Calculated properties

When the K₂PbSeTe(010) surface (#11) (11.3 Å slab) is calculated with PBEsol, the surface energy is 0.22 J/m2. We ran BEEF-vdW on the BaSrAu₄(100) surface (#71) (9.5 Å slab) (remark: doubtful: it includes the strain energy of another functional's geometry) and found that its surface energy is 0.63 J/m2.